{"formula": "4H-CSi", "sg": "No. 186", "case": "H interstitial defect paired with a vanadium-on-Si substitution, 4H polytype, charge +2, on the Si site with 4 C at 1.88 to 1.89 Å, atom: V with 4 C at 1.89 to 2.06 Å, 1 H at 1.93 Å and 3 Si at 2.52 Å, part of the defect", "xc": "r2SCAN ΔSCF", "remark": "such values missed their lab check, which had only other elements", "core-level V 2p binding-energy shift (relative to vanadium (V, which isn't a vacancy) on Si's site at charge +1) [eV]": 0.35, "initial-state part of the V 2p shift (relative to vanadium (V, which isn't a vacancy) on Si's site at charge +1) [eV]": 0.43, "final-state (screening) part of the V 2p shift (relative to vanadium (V, which isn't a vacancy) on Si's site at charge +1) [eV]": -0.08}